zinc tellurite (ZnTeO3) [Pbca, No. 61]
functional: r2SCAN
calculated smallest direct gap: 4.01 eV

LuMnCo4 [Cmmm], transition: Curie
functional: PBE linear response
linear-response Curie–Weiss temperature ΘCW: 1077 K
linear-response magnon bandwidth W: 691 meV
spin-wave stiffness D from linear response: 323 meV Å²

lithium manganese oxide Li2MnO2 [I212121, No. 24]
functional: r2SCAN
maximum altermagnetic spin splitting: 0.32 eV
avg. altermagnetic splitting ΔE_avg: 0.089 eV
energy of the lowest non-altermagnetic order relative to the lowest altermagnetic order: 23.2 meV per magnetic atom

cesium rubidium bismuth fluoride Cs2RbBiF6 [P21/c, No. 14]
functional: r2SCAN
formation energy: -2.84 eV atom⁻¹

cobalt indium arsenide Co4InAs3 [Imm2, No. 44]
functional: r2SCAN
formation energy: -0.13 eV atom⁻¹

YHfZr2N4 [R3m]
functional: r2SCAN
B0: 242 GPa

Cr3F7 [P2/c]
functional: r2SCAN+U
atomic volume: 13.7 A^3/atom

VAl intermetallic [Cmmm, No. 65], non-spin-polarized
functional: r2SCAN
G-modulus: 85 GPa
E-modulus: 216 GPa